{"compound": "NiZrSi2", "space_group": "No. 129", "method": "r2SCAN", "density [g/cm³]": 5.632, "mean distance to the nearest neighbour [Å]": 2.488, "lattice constant a [Å]": 3.680, "lattice constant c [Å]": 8.974, "mean distance from the Zr site to its 12 nearest neighbours [Å]": 2.864}
{"compound": "Al3Co4Fe", "space_group": "No. 123", "method": "PBEsol", "density [g/cm³]": 6.885, "mean distance to the nearest neighbour [Å]": 2.434, "lattice constant a [Å]": 2.822, "lattice constant c [Å]": 11.28, "mean distance from the Al site to its first shell of neighbours [Å]": 2.577}
{"compound": "Cu3Au2Ba", "space_group": "No. 191", "method": "r2SCAN", "density [g/cm³]": 10.45, "mean distance to the nearest neighbour [Å]": 2.741, "lattice constant a [Å]": 5.656, "lattice constant c [Å]": 4.140, "mean distance from the Au site to its 6 nearest neighbours [Å]": 2.636}
{"compound": "In3AlAs4", "space_group": "Pm", "method": "r2SCAN", "density [g/cm³]": 5.168, "mean distance to the nearest neighbour [Å]": 2.550, "lattice constant a [Å]": 6.957, "lattice constant b [Å]": 4.228, "lattice constant c [Å]": 7.331, "β of the conventional cell [°]": 90.04}
{"compound": "α-zinc chloride", "method": "PBEsol", "density [g/cm³]": 2.909, "mean distance to the nearest neighbour [Å]": 2.266, "mean distance from Zn to its 4 nearest neighbours [Å]": 2.266, "measured": "density 2.91 g/cm³ (α)"}
{"compound": "ordered Cd0.25Zn0.75Se", "space_group": "No. 6", "method": "r2SCAN", "density [g/cm³]": 5.359, "mean distance to the nearest neighbour [Å]": 2.473, "lattice constant a [Å]": 6.704, "lattice constant b [Å]": 4.069, "lattice constant c [Å]": 7.093, "β of the conventional cell [°]": 90.08}
{"compound": "Ga2YLaSi2", "space_group": "No. 164", "method": "PBEsol", "density [g/cm³]": 5.735, "mean distance to the nearest neighbour [Å]": 2.619, "lattice constant a [Å]": 4.112, "lattice constant c [Å]": 8.374, "mean distance from the Si site to its 3 nearest neighbours [Å]": 2.389}
{"compound": "TiSi2O6", "space_group": "C2", "method": "r2SCAN", "density [g/cm³]": 2.575, "mean distance to the nearest neighbour [Å]": 1.640, "lattice constant a [Å]": 9.314, "lattice constant b [Å]": 4.914, "lattice constant c [Å]": 5.638, "β of the conventional cell [°]": 91.01}
{"compound": "PbZnP2", "space_group": "No. 122", "method": "PBEsol", "density [g/cm³]": 5.906, "mean distance to the nearest neighbour [Å]": 2.425, "lattice constant a [Å]": 5.708, "lattice constant c [Å]": 11.55, "mean distance from the Pb site to its 4 nearest neighbours [Å]": 2.612}
{"compound": "LaHfAu2Ga2", "space_group": "P-6m2", "method": "r2SCAN", "density [g/cm³]": 11.29, "mean distance to the nearest neighbour [Å]": 2.762, "lattice constant a [Å]": 4.458, "lattice constant c [Å]": 7.273, "mean distance from the La site to its 14 nearest neighbours [Å]": 3.403}
{"compound": "GaMgLi2", "space_group": "No. 225", "method": "r2SCAN", "density [g/cm³]": 2.736, "mean distance to the nearest neighbour [Å]": 2.771, "lattice constant a [Å]": 6.398, "mean distance from the Ga site to its 8 nearest neighbours [Å]": 2.771}
{"compound": "Zn3Ca2", "space_group": "No. 164", "method": "r2SCAN", "density [g/cm³]": 3.545, "mean distance to the nearest neighbour [Å]": 2.752, "lattice constant a [Å]": 4.249, "lattice constant c [Å]": 8.277, "mean distance from the Ca site to its 7 nearest neighbours [Å]": 3.268}
{"compound": "InAlCdGeSbAs3", "space_group": "No. 1", "method": "r2SCAN", "density [g/cm³]": 5.204, "mean distance to the nearest neighbour [Å]": 2.522, "lattice constant a [Å]": 6.047, "lattice constant b [Å]": 6.056, "lattice constant c [Å]": 7.221, "mean distance from In to its 4 nearest neighbours [Å]": 2.690}
{"compound": "Cu2SiTe3", "space_group": "No. 36", "method": "PBEsol", "density [g/cm³]": 5.871, "mean distance to the nearest neighbour [Å]": 2.522, "lattice constant a [Å]": 12.40, "lattice constant b [Å]": 7.170, "lattice constant c [Å]": 6.844, "mean distance from the Te site to its 4 nearest neighbours [Å]": 2.545, "measured": "Cu2SiTe3 (cubic): density 5.47 g/cm³ (possibly tetragonal)"}
{"compound": "InBa2PO6", "space_group": "No. 225", "method": "r2SCAN", "density [g/cm³]": 6.936, "mean distance to the nearest neighbour [Å]": 2.012, "lattice constant a [Å]": 7.908, "mean distance from the P site to its 6 nearest neighbours [Å]": 1.759}
{"compound": "V6N", "space_group": "No. 162", "method": "r2SCAN", "density [g/cm³]": 6.128, "mean distance to the nearest neighbour [Å]": 1.968, "lattice constant a [Å]": 4.653, "lattice constant c [Å]": 4.619, "mean distance from the V site to its first shell of neighbours [Å]": 1.968}
{"compound": "Al2ZrZn3Ir6", "space_group": "No. 71", "method": "r2SCAN", "density [g/cm³]": 14.60, "mean distance to the nearest neighbour [Å]": 2.599, "lattice constant a [Å]": 4.317, "lattice constant b [Å]": 6.114, "lattice constant c [Å]": 12.88, "mean distance from Al to its 8 nearest neighbours [Å]": 2.604}
{"compound": "Pb2Sc2STe4", "space_group": "R3m", "method": "r2SCAN+rVV10", "density [g/cm³]": 6.246, "mean distance to the nearest neighbour [Å]": 2.872, "lattice constant a [Å]": 4.176, "lattice constant c [Å]": 55.29, "mean distance from the Sc site to its 6 nearest neighbours [Å]": 2.951}
{"compound": "Ti2LaSi2C", "space_group": "No. 123", "method": "r2SCAN", "density [g/cm³]": 4.935, "mean distance to the nearest neighbour [Å]": 2.342, "lattice constant a [Å]": 4.203, "lattice constant c [Å]": 5.768, "mean distance from the Ti site to its 2 nearest neighbours [Å]": 2.102}
{"compound": "ordered SrAs0.25P2.75", "space_group": "No. 1", "method": "HSE06", "density [g/cm³]": 3.316, "mean distance to the nearest neighbour [Å]": 2.419, "lattice constant a [Å]": 6.249, "lattice constant b [Å]": 7.977, "lattice constant c [Å]": 8.071, "mean distance from the Sr site to its 10 nearest neighbours [Å]": 3.338}
{"compound": "Cu4PtBa", "space_group": "No. 187", "method": "r2SCAN", "density [g/cm³]": 9.451, "mean distance to the nearest neighbour [Å]": 2.640, "lattice constant a [Å]": 5.411, "lattice constant c [Å]": 4.065, "mean distance from the Ba site to its 18 nearest neighbours [Å]": 3.298}
{"compound": "TaN2F4", "space_group": "No. 2", "method": "rVV10", "remark": "doubtful: the cell's symmetry or starting geometry may have kept it from a lower structure", "density [g/cm³]": 4.021, "mean distance to the nearest neighbour [Å]": 1.726, "lattice constant a [Å]": 3.442, "lattice constant b [Å]": 4.609, "lattice constant c [Å]": 7.432, "mean distance from the Ta site to its 6 nearest neighbours [Å]": 2.029}
{"compound": "Hg4PbSe2Te3", "space_group": "No. 160", "method": "r2SCAN", "density [g/cm³]": 7.338, "mean distance to the nearest neighbour [Å]": 2.793, "lattice constant a [Å]": 4.533, "lattice constant c [Å]": 59.14, "mean distance from the Pb site to its 4 nearest neighbours [Å]": 3.151}
{"compound": "Zn3Cd2Se4Te", "space_group": "No. 160", "method": "r2SCAN", "density [g/cm³]": 5.479, "mean distance to the nearest neighbour [Å]": 2.521, "lattice constant a [Å]": 4.178, "lattice constant c [Å]": 51.98, "mean distance from the Cd site to its 4 nearest neighbours [Å]": 2.692}
{"compound": "BiLi2K", "space_group": "No. 59", "method": "HSE06", "density [g/cm³]": 3.742, "mean distance to the nearest neighbour [Å]": 3.025, "lattice constant a [Å]": 4.856, "lattice constant b [Å]": 7.185, "lattice constant c [Å]": 6.664, "mean distance from Bi to its 6 nearest neighbours [Å]": 2.860}
{"compound": "La4Si3GeO14", "space_group": "No. 6", "method": "r2SCAN", "density [g/cm³]": 4.693, "mean distance to the nearest neighbour [Å]": 1.779, "lattice constant a [Å]": 5.163, "lattice constant b [Å]": 8.695, "lattice constant c [Å]": 7.669, "β of the conventional cell [°]": 105.8}
{"compound": "NbCu3", "space_group": "Pm-3m", "method": "r2SCAN", "density [g/cm³]": 8.641, "mean distance to the nearest neighbour [Å]": 2.681, "lattice constant a [Å]": 3.791, "mean distance from the Nb site to its 12 nearest neighbours [Å]": 2.681}
{"compound": "Re2SSeTe2", "space_group": "No. 156", "method": "r2SCAN+D3(BJ)", "density [g/cm³]": 9.171, "mean distance to the nearest neighbour [Å]": 2.564, "lattice constant a [Å]": 3.451, "lattice constant c [Å]": 12.96, "mean distance from the Re site to its 6 nearest neighbours [Å]": 2.574}
{"compound": "SnZr2", "space_group": "No. 139", "method": "r2SCAN", "density [g/cm³]": 7.410, "mean distance to the nearest neighbour [Å]": 3.072, "lattice constant a [Å]": 3.727, "lattice constant c [Å]": 9.715, "mean distance from the Zr site to its 14 nearest neighbours [Å]": 3.299}
{"compound": "Zn2PdSr", "space_group": "No. 160", "method": "r2SCAN", "density [g/cm³]": 5.985, "mean distance to the nearest neighbour [Å]": 2.693, "lattice constant a [Å]": 4.407, "lattice constant c [Å]": 16.07, "mean distance from the Pd site to its 6 nearest neighbours [Å]": 2.605}
{"compound": "ordered ScGa0.5Al1.5", "space_group": "No. 25", "method": "r2SCAN", "density [g/cm³]": 3.707, "mean distance to the nearest neighbour [Å]": 2.693, "lattice constant a [Å]": 3.194, "lattice constant b [Å]": 4.410, "lattice constant c [Å]": 7.650, "mean distance from the Ga site to its 3 nearest neighbours [Å]": 2.538}
{"compound": "Zn4Au4Ca2SrBa", "space_group": "No. 12", "method": "PBEsol", "density [g/cm³]": 8.098, "mean distance to the nearest neighbour [Å]": 2.826, "lattice constant a [Å]": 17.42, "lattice constant b [Å]": 4.530, "lattice constant c [Å]": 7.888, "β of the conventional cell [°]": 116.8}